Computed values

formula & symmetry & case & theory & result & lab value \\
\hline
TaZrSi2 (tantalum zirconium silicide) & R-3m & ε_biax = +2% in the (0001) plane & WC & lowest Γ-point phonon frequency excluding acoustic modes (imaginary reported as negative) 147.8 cm-1 & - \\
CdS & P63mc & on the lattice of CdSe & DFT-PBEsol & lowest Γ-point phonon frequency excluding acoustic modes (imaginary reported as negative) 50.36 cm-1 & - \\
aluminium oxide & R3m & under uniaxial strain of +2.4% in the [0001] direction & PET-MAD-S 1.6+D3(BJ) (machine-learned potential) & lowest Γ-point phonon frequency excluding acoustic modes (imaginary reported as negative) 218.6 cm-1 & - \\
BaSnS3 & R3m & - & PET-OMat-S (machine-learned potential) & lowest Γ-point phonon frequency excluding acoustic modes (imaginary reported as negative) 32.05 cm-1 & - \\
WZ aluminum arsenide & - & - & PET-OMAD-S+D3(BJ) (machine-learned potential) & lowest Γ-point phonon frequency excluding acoustic modes (imaginary reported as negative) 54.11 cm-1 & - \\
α-rhombohedral boron & - & ε_biax = -0.8% in the (10-10) plane & DFT-PBEsol & lowest Γ-point phonon frequency excluding acoustic modes (imaginary reported as negative) 488.7 cm-1; average electronic part of the relative permittivity 9.543; orientationally averaged refractive index in the long-wavelength limit 3.089 & unstrained B (beta-rhombohedral, R-3m): electronic permittivity 8.4 (polycrystal, short-wavelength side of the 21 um absorption band); unstrained B (phase not stated): refractive index 3.4 \\
GeSi2 & P-3m1 & under uniaxial strain of +2.4% in the [1-100] direction & GFN1-xTB (tight binding) & lowest Γ-point phonon frequency excluding acoustic modes (imaginary reported as negative) 60.60 cm-1 & - \\
GaSe & - & sheet, +1.5% uniaxial strain along a shortest lattice vector, other dimensions held & DFT (r2SCAN) & lowest Γ-point phonon frequency excluding acoustic modes (imaginary reported as negative) 55.86 cm-1 & - \\
ordered Mg2Sn0.5Si0.5O4 & F-43m & (001) biaxial strain, ε∥ = +3%, ε⊥ = 0 & DFT-PBE & lowest Γ-point phonon frequency excluding acoustic modes (imaginary reported as negative) 128.1 cm-1; average electronic part of the relative permittivity 3.469; orientationally averaged refractive index in the long-wavelength limit 1.862; birefringence Δn (ne − no) -0.013 & - \\
Rb2PdTe2 (rubidium palladium telluride) & Immm & - & PET-OMat-S (machine-learned potential) & lowest Γ-point phonon frequency excluding acoustic modes (imaginary reported as negative) 44.89 cm-1 & - \\
LiNiAl2 intermetallic & Fm-3m & under 2 GPa pressure & DFT-PBE & lowest Γ-point phonon frequency excluding acoustic modes (imaginary reported as negative) 220.4 cm-1 & - \\
In2NAs & P3m1 & - & DFT (LDA) & lowest Γ-point phonon frequency excluding acoustic modes (imaginary reported as negative) 48.34 cm-1 & - \\